Computed values

At the HSE06 level, Zn2GaO2N (Cmc21) shows an energy of formation of -1.20 eV/atom.